First-principles data

A (11-20) slab of TiNa2TeO6 (No. 148) (10.8 Å thick layer) was studied in LDA, where its electron affinity equals 4.80 eV.
Within HSE06, a (010) slab of In2CdCu2Se5 (No. 8) (6.2 Å thick layer) is found to have a calculated bandgap energy of 0.36 eV.
A substitutional Zr impurity at the W site in RuW3 (No. 223) (1/24 substitution) was studied in PBEsol, where its mean density of states in a window of roughly ±0.4 eV centred on E_F equals 0.937 states/eV per atom.
Within r2SCAN-L, Pt3S2O2 (No. 208) (remark: doubtful: it includes the strain energy of another functional's geometry) is found to have a mixing energy relative to Pt3O4 and Pt3S4 in the Pm-3n structure of 221.7 meV per atom.